Simulation summary

[LAK ΔSCF on r²SCAN geometries] low-density non-crystalline InGaZnO4 (mass density 5.53 g/cm³), O atom (neighbours Ga at 1.84 Å (which has 4 O), Zn at 1.89 Å (4 O), Zn at 1.95 Å (4 O)), quenched sample no. 8, free of defects (remark: not checked against measurements; a learned potential made the glass): O 1s binding energy relative to the average for oxygen in the defect-free film = 0.05 eV